Simulation summary

r²SCAN+rVV10 run on rearranged form of fluorinated α-Al2O3(1-102), with terminal F and bridging F, after adsorbing 6.6 HF per nm², 1.22 nm² surface cell (remark: a rebuilt layer, which a real surface needn't reach; from a provisional projection) finished: mean ICOHP of the intact back bonds to Al before the modification (lifted surface O bonded to 2 H of the added atoms) = -5.44 eV, mean ICOHP of the intact back bonds to Al after the modification (lifted surface O bonded to 2 H of the added atoms) = -5.13 eV